DFT results

At the PET-OMat-S+D3(BJ) (machine-learned potential) level, the neutral Te vacancy in monoclinic TeSe$_2$ [C2] (24-atom cell, Te-rich) shows an energy of formation of 1.0 eV.

According to SevenNet-l3i5 (machine-learned potential), a neutral Mg interstitial in trigonal Mg$_2$PbF$_6$ [P$\bar{3}$1m] (27-atom cell, from the pure elements) has an energy of formation of 1.4 eV.